{"compound": "YAl3N4", "space_group": "Cm", "system": "Na at an interstitial site, an ordered alloy, in the growth that favours it most, with chemical potentials relative to the elements of 0 eV for Na", "method": "r2SCAN with HSE06 band edges", "remark": "a lower state may be missing; not checked against measurements", "formation energy at the VBM for charge state +1 [eV]": -1.02, "formation energy with the Fermi level at midgap [eV]": 0.84}
{"compound": "gas-phase dissociative ionization e⁻ + RhCp(thf) → RhCp⁺ + THF + 2 e⁻", "system": "thf: tetrahydrofuran", "method": "PBE0-D3(BJ)//ωB97X-D3(BJ)", "remark": "not checked against measurements", "thermochemical threshold Eth(0 K) [eV]": 7.27}
{"compound": "vapor-phase ligand metathesis of MoCl5 with SiH(CH3)3 giving MoHCl4 and SiCl(CH3)3", "method": "ωB97X-D3(BJ)", "ΔS‡ (298 K, 1 bar, doublet path, vs. separated reactants) [J/(mol K)]": -173.2, "ΔZPVE from the separated reactants to the doublet TS [kJ/mol]": 4.1}
{"compound": "non-crystalline In-Zn oxide of metal composition In:Zn = 1:1", "system": "Zn atom (bonded to 3 O; to 4 O without the defect; 3.11 Å from the defect) at interstitial H (charge -1; as a hydroxyl; nearest metals In at 2.6 Å, In at 2.7 Å, In at 2.7 Å, Zn at 2.9 Å and Zn at 3.1 Å)", "method": "LAK on r2SCAN geometries", "remark": "such values missed their lab check; a learned potential made the glass; metals trap two of the electrons, and in HSE06 such forms are almost never as stable as charge +1; includes a lasting rearrangement of the glass", "QCC C_Q for Zn-67 [MHz]": 20.7}
{"compound": "clean Ru(0001) vs. SiOCH modelled as methylated a-SiO2 with 2.8 Si-CH3/nm² and 1.4 OH/nm²", "system": "initial uptake of tricarbonyl(trimethylenemethane)ruthenium after the inhibitor acetic acid (100 Pa; a layer with a one-molecule gap in each cell wherever it stays, which leaves SiOCH with none), precursor at 10 Pa", "method": "transition-state theory on r2SCAN+rVV10 (no better than guessing on published processes)", "remark": "this method missed its lab check on sticking probabilities; first steps on ideal surfaces, not a film's selectivity; one patch of a glass that a learned potential made; the slab may have a lower form; this approach missed its lab check on selectivity; uptake on Ru(0001) is rough; uptake on SiOCH may be too low", "log10 of the ratio of the uptake rate on Ru(0001) to that on SiOCH at 150 °C": -11.9}
{"compound": "P21/c-phase Hf0.5Zr0.5O2 with 3.12% of cation sites Y, 3.12% of cation sites Ga and 1.56% of O sites vacant to compensate charge", "system": "stress-free, one quasi-random Hf15Zr15YGaO63 cell", "method": "r2SCAN+rVV10", "Born effective charge Z* of Y (average) [e]": 3.92, "Born effective charge Z* of Hf (average) [e]": 5.15, "Born effective charge Z* of Zr (average) [e]": 5.20, "Born effective charge Z* of Ga (average) [e]": 3.58, "Born effective charge Z* of O (average) [e]": -2.58}
{"compound": "amorphous SiO2 with 4.1 OH per nm²", "system": "B atom (in BCl2; bonded to 2 Cl, and to O of the surface) of the adsorbed product of the step O-H* + BCl3 → O-BCl2* + HCl, coverage 0.69 per nm²", "method": "HSE06 ΔSCF on r2SCAN+rVV10 geometries", "remark": "not checked against measurements; one small patch, and a learned potential made the glass; the surface is metastable, as it has a lower form; the product may have lower forms", "B 1s XPS peak shift in binding energy, referenced to B with 3 bonded Cl neighbours in BCl3 vapour [eV]": -0.58}
{"compound": "RuAl", "space_group": "Pm-3m", "system": "cleavage on the (210) plane, cut between atomic planes 0.67 Å apart, with Ru outermost on one side and Al on the other", "method": "r2SCAN meta-GGA", "remark": "r2SCAN probably overstates the clean faces' magnetism", "normal traction Tn at rigid opening δ = 0.15 Å [GPa]": 18.2, "normal traction Tn at rigid opening δ = 0.3 Å [GPa]": 29.0, "normal traction Tn at rigid opening δ = 0.45 Å [GPa]": 34.3, "normal traction Tn at rigid opening δ = 0.6 Å [GPa]": 36.0, "normal traction Tn at rigid opening δ = 0.8 Å [GPa]": 33.9, "normal traction Tn at rigid opening δ = 1.05 Å [GPa]": 29.0}
{"compound": "gas-phase reaction Ge2H6 + NH3 → GeH2(GeH3)(NH2) + H2", "method": "transition-state theory on CCSD(T)//PBE0-D3(BJ)", "remark": "not checked against measurements; the barrier from the reactants' complex may be much higher", "common logarithm of the pseudo-unimolecular rate constant in s⁻¹ at 200 °C with the co-reactant at 100 Pa": -20.1, "common logarithm of the pseudo-unimolecular rate constant in s⁻¹ at 300 °C with the co-reactant at 100 Pa": -16.0, "common logarithm of the pseudo-unimolecular rate constant in s⁻¹ at 400 °C with the co-reactant at 100 Pa": -13.0}
{"compound": "gas-phase reaction Ti(NEt2)(OMe)3 → Ti(NHEt)(OMe)3 + C2H4", "method": "transition-state theory on PBE0-D3(BJ)", "remark": "not checked against measurements", "log10 of the high-pressure-limit rate constant in s⁻¹ at 200 °C": -17.0, "log10 of the high-pressure-limit rate constant in s⁻¹ at 300 °C": -11.7, "log10 of the high-pressure-limit rate constant in s⁻¹ at 400 °C": -7.9}
{"compound": "vacuum-separated HfO2 (100) slab containing 8 cation planes and constructed from the tetragonal structure (space group P42/nmc)", "system": "indexed on a 3.6 × 3.6 × 5.2 Å cell, with 3 × (O replaced by 2 F) on each face per 37 Å² cell", "method": "r2SCAN+rVV10", "remark": "the same calculation in HSE06 missed its lab check; it may have no barrier to the lower form; only metastable; the k-mesh can miss a band edge", "bulk-referenced IP of the surface with the higher vacuum energy [eV]": 10.18, "ionization energy (IE) from the bulk VBM to the lower of the two faces' vacuum levels [eV]": 10.00}
{"compound": "TiSi2", "space_group": "Fddd", "system": "free-standing 1.7 nm thick (001) film, with a the shortest axis and c the longest, 8 atomic layers, with 5.1 F atoms/nm² adsorbed in an ordered layer on the top face", "method": "r2SCAN meta-GGA", "remark": "this method missed its lab check on elements' work functions", "work function Φ averaged over both faces [eV]": 4.68}